1. ZrPO4 (space group Cm), at 600 K: r²SCAN frequency below which heat is carried (50%) 69 cm-1, frequency below which heat is carried (90%) 229 cm-1
2. alpha-BaCaAlF7, 300 K: r²SCAN frequency below which heat is carried (50%) 47 cm-1, frequency below which heat is carried (90%) 177 cm-1